{"formula": "NiPtCm2O6", "sg": "P2_1/c", "xc": "r²SCAN+U", "dNN(Pt–O) [Å]": 2.02, "dNN(Ni–O) [Å]": 2.04, "shortest Cm–O bond length [Å]": 2.31}
{"formula": "Ni4Rh3Cu", "sg": "I4/mmm", "xc": "DFT (r2SCAN)", "PDOS(EF) of nickel 3d orbitals per eV per atom of Ni": 0.80, "PDOS(EF) of rhodium 4d orbitals per eV per atom of Rh": 0.78, "PDOS(EF) of copper 3d orbitals per eV per atom of Cu": 0.21}
{"formula": "Pt9GaAl2", "sg": "P4/mmm", "xc": "DFT (r2SCAN)", "Pt 5d orbital occupancy per atom": 8.9, "occupied Pt 5d band center relative to the Fermi level [eV]": -3.56, "Ga 4s orbital occupancy per atom": 1.3, "occupied Ga 4s band center relative to the Fermi level [eV]": -6.56, "Ga 4p orbital occupancy per atom": 2.1, "occupied Ga 4p band center relative to the Fermi level [eV]": -4.91}
{"formula": "Y3AgSiSe7", "sg": "P6_3", "xc": "DFT (r2SCAN)", "convex hull distance ΔE_hull [meV/atom]": 27, "crystal binding energy relative to isolated atoms [eV/atom]": 4.63, "density ρ [g/cm^3]": 5.59}